First-principles data

Crystal; Symmetry; Method; Result
Pd8P; I4/mmm; r²SCAN; "bare plasma frequency ωpl 4.54 eV; square root of the mean-square Fermi velocity 3.04 ×10⁵ m/s; ρ0λ product 8.55 ×10⁻¹⁶ Ω m²; plasma frequency along the direction where it is lowest 4.43 eV; largest principal plasma frequency 4.75 eV; ρλ product along the best axis 8.31 ×10⁻¹⁶ Ω m²"
monoclinic LaGaSn; Cc; r²SCAN; "bare plasma frequency ωpl 0.94 eV; square root of the mean-square Fermi velocity 3.91 ×10⁵ m/s; ρ0λ product 236 ×10⁻¹⁶ Ω m²; plasma frequency along the direction where it is lowest 0.89 eV; largest principal plasma frequency 1.02 eV; ρλ product along the best axis 226 ×10⁻¹⁶ Ω m²"
cubic BaRhP; P213; r²SCAN; "bare plasma frequency ωpl 2.29 eV; square root of the mean-square Fermi velocity 4.16 ×10⁵ m/s; ρ0λ product 39.8 ×10⁻¹⁶ Ω m²"
LaMo6Se8; R-3; r²SCAN; "bare plasma frequency ωpl 0.94 eV; square root of the mean-square Fermi velocity 1.16 ×10⁵ m/s; ρ0λ product 72.4 ×10⁻¹⁶ Ω m²; plasma frequency along the direction where it is lowest 0.80 eV; largest principal plasma frequency 1.18 eV; ρλ product along the best axis 49.6 ×10⁻¹⁶ Ω m²"
orthorhombic Ba3YTe4; Cmmm; r2SCAN+rVV10; "bare plasma frequency ωpl 2.87 eV; square root of the mean-square Fermi velocity 6.40 ×10⁵ m/s; ρ0λ product 38.7 ×10⁻¹⁶ Ω m²; plasma frequency along the direction where it is lowest 2.74 eV; largest principal plasma frequency 3.01 eV; ρλ product along the best axis 35.8 ×10⁻¹⁶ Ω m²"
cubic ZrPt; Pm-3m; r²SCAN; "bare plasma frequency ωpl 6.93 eV; square root of the mean-square Fermi velocity 6.07 ×10⁵ m/s; ρ0λ product 6.45 ×10⁻¹⁶ Ω m²"
monoclinic Co3Ni7; C2/m; r²SCAN; "bare plasma frequency ωpl 6.51 eV; square root of the mean-square Fermi velocity 4.44 ×10⁵ m/s; ρ0λ product 7.23 ×10⁻¹⁶ Ω m²; plasma frequency along the direction where it is lowest 6.26 eV; largest principal plasma frequency 6.78 eV; ρλ product along the best axis 6.33 ×10⁻¹⁶ Ω m²"
Ta2TeSe8; I422; r2SCAN+rVV10; "bare plasma frequency ωpl 1.19 eV; square root of the mean-square Fermi velocity 4.17 ×10⁵ m/s; ρ0λ product 160 ×10⁻¹⁶ Ω m²; plasma frequency along the direction where it is lowest 0.38 eV; largest principal plasma frequency 1.99 eV; ρλ product along the best axis 58.4 ×10⁻¹⁶ Ω m²"
Na5W14O44; P-1; r2SCAN+U; "bare plasma frequency ωpl 0.82 eV; square root of the mean-square Fermi velocity 2.92 ×10⁵ m/s; ρ0λ product 216 ×10⁻¹⁶ Ω m²; plasma frequency along the direction where it is lowest 0.01 eV; largest principal plasma frequency 1.37 eV; ρλ product along the best axis 77.8 ×10⁻¹⁶ Ω m²"
triclinic Ag5CuF6; P-1; r²SCAN; "bare plasma frequency ωpl 2.11 eV; square root of the mean-square Fermi velocity 3.46 ×10⁵ m/s; ρ0λ product 41.5 ×10⁻¹⁶ Ω m²; plasma frequency along the direction where it is lowest 2.01 eV; largest principal plasma frequency 2.28 eV; ρλ product along the best axis 35.9 ×10⁻¹⁶ Ω m²"
tetragonal Ba2Ag4ZnGa3; P-4m2; r²SCAN; "bare plasma frequency ωpl 4.13 eV; square root of the mean-square Fermi velocity 4.67 ×10⁵ m/s; ρ0λ product 15.6 ×10⁻¹⁶ Ω m²; plasma frequency along the direction where it is lowest 3.74 eV; largest principal plasma frequency 4.31 eV; ρλ product along the best axis 13.6 ×10⁻¹⁶ Ω m²"
Cr3RhIr4; I4/mmm; r²SCAN; "bare plasma frequency ωpl 4.45 eV; square root of the mean-square Fermi velocity 3.78 ×10⁵ m/s; ρ0λ product 10.3 ×10⁻¹⁶ Ω m²; plasma frequency along the direction where it is lowest 2.67 eV; largest principal plasma frequency 5.11 eV; ρλ product along the best axis 7.91 ×10⁻¹⁶ Ω m²"
Sc4NiCu2Al; R-3m; r²SCAN; "bare plasma frequency ωpl 4.24 eV; square root of the mean-square Fermi velocity 4.09 ×10⁵ m/s; ρ0λ product 11.8 ×10⁻¹⁶ Ω m²; plasma frequency along the direction where it is lowest 3.81 eV; largest principal plasma frequency 4.44 eV; ρλ product along the best axis 10.8 ×10⁻¹⁶ Ω m²"
monoclinic Ag5Ga; C2/m; r²SCAN; "bare plasma frequency ωpl 7.58 eV; square root of the mean-square Fermi velocity 11.9 ×10⁵ m/s; ρ0λ product 10.5 ×10⁻¹⁶ Ω m²; plasma frequency along the direction where it is lowest 7.43 eV; largest principal plasma frequency 7.73 eV; ρλ product along the best axis 9.89 ×10⁻¹⁶ Ω m²"
trigonal La4P2Cl3; P-3m1; r2SCAN+rVV10; "bare plasma frequency ωpl 3.10 eV; square root of the mean-square Fermi velocity 4.78 ×10⁵ m/s; ρ0λ product 26.5 ×10⁻¹⁶ Ω m²; plasma frequency along the direction where it is lowest 0.14 eV; largest principal plasma frequency 3.79 eV; ρλ product along the best axis 17.7 ×10⁻¹⁶ Ω m²"
orthorhombic ErNiGa4; Cmcm; r²SCAN; "bare plasma frequency ωpl 4.85 eV; square root of the mean-square Fermi velocity 7.12 ×10⁵ m/s; ρ0λ product 16.1 ×10⁻¹⁶ Ω m²; plasma frequency along the direction where it is lowest 3.63 eV; largest principal plasma frequency 5.64 eV; ρλ product along the best axis 12.6 ×10⁻¹⁶ Ω m²"
Ag2InSnTe4; I-42m; r2SCAN+rVV10; "bare plasma frequency ωpl 2.04 eV; square root of the mean-square Fermi velocity 3.89 ×10⁵ m/s; ρ0λ product 49.2 ×10⁻¹⁶ Ω m²; plasma frequency along the direction where it is lowest 1.10 eV; largest principal plasma frequency 2.38 eV; ρλ product along the best axis 38.1 ×10⁻¹⁶ Ω m²"
orthorhombic Sr6Ir2In; Immm; r²SCAN; "bare plasma frequency ωpl 1.69 eV; square root of the mean-square Fermi velocity 3.27 ×10⁵ m/s; ρ0λ product 63.6 ×10⁻¹⁶ Ω m²; plasma frequency along the direction where it is lowest 1.22 eV; largest principal plasma frequency 2.10 eV; ρλ product along the best axis 54.6 ×10⁻¹⁶ Ω m²"
cubic PdAg3; Pm-3m; r²SCAN; "bare plasma frequency ωpl 7.48 eV; square root of the mean-square Fermi velocity 10.8 ×10⁵ m/s; ρ0λ product 10.1 ×10⁻¹⁶ Ω m²"
orthorhombic NbCrAl; Amm2; r²SCAN; "bare plasma frequency ωpl 1.21 eV; square root of the mean-square Fermi velocity 1.44 ×10⁵ m/s; ρ0λ product 53.1 ×10⁻¹⁶ Ω m²; plasma frequency along the direction where it is lowest 1.11 eV; largest principal plasma frequency 1.36 eV; ρλ product along the best axis 43.8 ×10⁻¹⁶ Ω m²"
Nb12NiAl3; Pmmm; r²SCAN; "bare plasma frequency ωpl 2.91 eV; square root of the mean-square Fermi velocity 2.12 ×10⁵ m/s; ρ0λ product 13.7 ×10⁻¹⁶ Ω m²; plasma frequency along the direction where it is lowest 2.44 eV; largest principal plasma frequency 3.15 eV; ρλ product along the best axis 11.9 ×10⁻¹⁶ Ω m²"
trigonal WMoTeSe2S; P3m1; r2SCAN+rVV10; "bare plasma frequency ωpl 0.52 eV; square root of the mean-square Fermi velocity 1.83 ×10⁵ m/s; ρ0λ product 366 ×10⁻¹⁶ Ω m²; plasma frequency along the direction where it is lowest 0.00 eV; largest principal plasma frequency 0.64 eV; ρλ product along the best axis 244 ×10⁻¹⁶ Ω m²"
tetragonal ZrCo2Ge2; I4/mmm; r²SCAN; "bare plasma frequency ωpl 3.43 eV; square root of the mean-square Fermi velocity 3.73 ×10⁵ m/s; ρ0λ product 16.9 ×10⁻¹⁶ Ω m²; plasma frequency along the direction where it is lowest 2.95 eV; largest principal plasma frequency 4.22 eV; ρλ product along the best axis 12.3 ×10⁻¹⁶ Ω m²"
tetragonal Mg9GaSn2; P4/mmm; r²SCAN; "bare plasma frequency ωpl 6.39 eV; square root of the mean-square Fermi velocity 10.0 ×10⁵ m/s; ρ0λ product 12.7 ×10⁻¹⁶ Ω m²; plasma frequency along the direction where it is lowest 6.01 eV; largest principal plasma frequency 6.58 eV; ρλ product along the best axis 12.0 ×10⁻¹⁶ Ω m²"
tetragonal Ta2NbAu; P4/mmm; r²SCAN; "bare plasma frequency ωpl 4.97 eV; square root of the mean-square Fermi velocity 4.58 ×10⁵ m/s; ρ0λ product 9.59 ×10⁻¹⁶ Ω m²; plasma frequency along the direction where it is lowest 4.89 eV; largest principal plasma frequency 5.12 eV; ρλ product along the best axis 9.40 ×10⁻¹⁶ Ω m²"
rhombohedral Rb2SrZn3F12; R-3m; r²SCAN; "bare plasma frequency ωpl 1.22 eV; square root of the mean-square Fermi velocity 1.94 ×10⁵ m/s; ρ0λ product 66.3 ×10⁻¹⁶ Ω m²; plasma frequency along the direction where it is lowest 0.24 eV; largest principal plasma frequency 1.49 eV; ρλ product along the best axis 44.9 ×10⁻¹⁶ Ω m²"
orthorhombic FeRh2; Cmmm; r²SCAN; "bare plasma frequency ωpl 4.25 eV; square root of the mean-square Fermi velocity 3.19 ×10⁵ m/s; ρ0λ product 9.49 ×10⁻¹⁶ Ω m²; plasma frequency along the direction where it is lowest 2.91 eV; largest principal plasma frequency 5.09 eV; ρλ product along the best axis 6.75 ×10⁻¹⁶ Ω m²"
orthorhombic CrPuS3; Pnma; r²SCAN; "bare plasma frequency ωpl 0.39 eV; square root of the mean-square Fermi velocity 1.44 ×10⁵ m/s; ρ0λ product 523 ×10⁻¹⁶ Ω m²; plasma frequency along the direction where it is lowest 0.14 eV; largest principal plasma frequency 0.65 eV; ρλ product along the best axis 203 ×10⁻¹⁶ Ω m²"
rhombohedral Y2ZnTe; R-3m; r2SCAN+rVV10; "bare plasma frequency ωpl 3.37 eV; square root of the mean-square Fermi velocity 4.20 ×10⁵ m/s; ρ0λ product 20.5 ×10⁻¹⁶ Ω m²; plasma frequency along the direction where it is lowest 2.74 eV; largest principal plasma frequency 3.65 eV; ρλ product along the best axis 17.7 ×10⁻¹⁶ Ω m²"
tetragonal Y2Ni4GaSn3; P-4m2; r²SCAN; "bare plasma frequency ωpl 4.43 eV; square root of the mean-square Fermi velocity 4.90 ×10⁵ m/s; ρ0λ product 12.9 ×10⁻¹⁶ Ω m²; plasma frequency along the direction where it is lowest 3.39 eV; largest principal plasma frequency 4.86 eV; ρλ product along the best axis 10.6 ×10⁻¹⁶ Ω m²"
orthorhombic AgMgIn2Te4; Fmm2; r2SCAN+rVV10; "bare plasma frequency ωpl 2.80 eV; square root of the mean-square Fermi velocity 7.47 ×10⁵ m/s; ρ0λ product 49.5 ×10⁻¹⁶ Ω m²; plasma frequency along the direction where it is lowest 1.07 eV; largest principal plasma frequency 4.52 eV; ρλ product along the best axis 20.1 ×10⁻¹⁶ Ω m²"
monoclinic Zr2Ni7; C2/m; r²SCAN; "bare plasma frequency ωpl 3.23 eV; square root of the mean-square Fermi velocity 2.58 ×10⁵ m/s; ρ0λ product 13.3 ×10⁻¹⁶ Ω m²; plasma frequency along the direction where it is lowest 3.08 eV; largest principal plasma frequency 3.45 eV; ρλ product along the best axis 11.9 ×10⁻¹⁶ Ω m²"